DFT results

Task: estimate the r2SCAN meta-GGA result for LaPd$_{2}$Sn$_{2}$ (space group I4/mmm).
Answer: quadrupole coupling size (Pd) 15.2 MHz, highest NQR line (Pd) 4.56 MHz, field gradient Vzz (Sn) 10.4 ×10²¹ V/m² and field gradient's asymmetry (Sn) 0.00

Q: What does r2SCAN+rVV10 shifted to the HSE06 gap give for Br$_{8}$HgNa$_{3}$Tl$_{3}$ (space group R$\bar{3}$m)?
A: The onset of direct absorption at 1 per μm is 3.39 eV, the calculated onset above band gap is 0.70 eV, the onset of direct absorption at 10 per μm is 4.59 eV, the direct absorption at 589 nm is 0.00 per μm and the efficiency of an ideal solar cell 0.5 μm thick by direct absorption is 2.3 %.